## RbBa4Sb3O (I4/mcm)
r2SCAN+rVV10 results
dNN(Ba–O): 2.54 Å
shortest Sb–Sb distance: 2.88 Å
dNN(Ba–Sb): 3.54 Å
dNN(Rb–Sb): 3.61 Å

## Mn2Cr3O12 (P21/c)
r2SCAN+U results
dNN(Cr–O): 1.60 Å
dNN(Mn–O): 1.87 Å

## SrPt6Ga12 (R-3m)
DFT (r2SCAN) results
dNN(Pt–Ga): 2.51 Å
dNN(Sr–Ga): 3.25 Å

## Tl4CaU3O12 (Im-3m)
DFT (r2SCAN) results
dNN(U–O): 1.95 Å
dNN(Ca–O): 2.39 Å
dNN(Tl–O): 3.07 Å

## SnSiSe3 (P-31m)
r2SCAN+rVV10 results
dNN(Si–Se): 2.28 Å
dNN(Sn–Se): 2.88 Å

## Ce3Cu3Sb4 (I-43d)
DFT (r2SCAN) results
dNN(Cu–Sb): 2.72 Å
dNN(Ce–Cu): 3.00 Å

## Sr8AuN2 (C2/m)
r2SCAN+rVV10 results
dNN(Sr–N): 2.35 Å
dNN(Sr–Au): 3.08 Å

## Pd2Ag8Au (C2/m)
DFT (r2SCAN) results
dNN(Pd–Ag): 2.82 Å
shortest Ag–Ag distance: 2.84 Å
dNN(Ag–Au): 2.88 Å

## La8Bi5Te (I-4)
r2SCAN+rVV10 results
dNN(La–Te): 3.23 Å
dNN(La–Bi): 3.26 Å

## TaAt4 (C2/m)
r2SCAN+rVV10 results
dNN(Ta–At): 2.81 Å

## Ba5Sr2Ca5 (C2/m)
DFT (r2SCAN) results
shortest Ca–Ca distance: 3.93 Å
dNN(Ba–Ca): 4.03 Å
shortest Ba–Ba distance: 4.07 Å
dNN(Sr–Ca): 4.07 Å

## AuTiF6 (C2/m)
r2SCAN+U+rVV10 results
dNN(Ti–F): 1.82 Å
dNN(Au–F): 2.10 Å

## Ti2V2Al3 (Cmmm)
DFT (r2SCAN) results
shortest V–V distance: 2.50 Å
dNN(Ti–V): 2.62 Å
shortest Al–Al distance: 2.67 Å

## Pd6AgZn5 (Immm)
DFT (r2SCAN) results
dNN(Pd–Zn): 2.58 Å
dNN(Pd–Ag): 2.75 Å

## Cr2S3 (P21/m)
DFT (r2SCAN) results
dNN(Cr–S): 2.33 Å

## Y2Sb2O (C2/m)
r2SCAN+rVV10 results
dNN(Y–O): 2.19 Å
shortest Sb–Sb distance: 2.90 Å

## La3Pt4In4 (Immm)
DFT (r2SCAN) results
dNN(Pt–In): 2.75 Å
dNN(La–Pt): 3.11 Å

## Cs2TiTe3 (Cmcm)
r2SCAN+rVV10 results
dNN(Ti–Te): 2.58 Å
dNN(Cs–Te): 3.79 Å

## RhPtSb (F-43m)
DFT (r2SCAN) results
dNN(Pt–Sb): 2.63 Å
dNN(Rh–Sb): 2.63 Å

## MgZr6Fe2 (Immm)
DFT (r2SCAN) results
shortest Fe–Fe distance: 2.35 Å
dNN(Zr–Fe): 2.51 Å
dNN(Mg–Zr): 2.92 Å

## V6InGe (Pm-3)
DFT (r2SCAN) results
shortest V–V distance: 2.38 Å
dNN(V–Ge): 2.73 Å
dNN(V–In): 2.77 Å

## C7H7ClN4 (P21/c)
r2SCAN+rVV10 results
dNN(C–H): 1.07 Å
dNN(C–N): 1.15 Å
dNN(H–Cl): 2.34 Å

## SrRh2Si2 (I4/mmm)
DFT (r2SCAN) results
dNN(Rh–Si): 2.38 Å
dNN(Sr–Si): 3.25 Å

## Ba2AgZnN (P21/m)
r2SCAN+rVV10 results
dNN(Zn–N): 1.93 Å
dNN(Ag–Zn): 2.58 Å
dNN(Ba–N): 2.63 Å